Simulation summary

Formula; System; Method; Shortest bond from adsorbate H to surface Ir [Å]; Shortest hydrogen bond (N-H···O, from the adsorbate's H to the acceptor) [Å]; Largest change in C-H bond length on adsorption [Å]; Largest change in Si-C bond length on adsorption [Å]; Largest change in Si-N bond length on adsorption [Å]
SiMe3(NHSiMe3) adsorbed on Ir(111), with a quarter layer of O in fcc hollows (2×2); coverage 0.98 per nm², intact; r²SCAN+rVV10; 1.96; 2.08; 0.039; 0.038; -0.016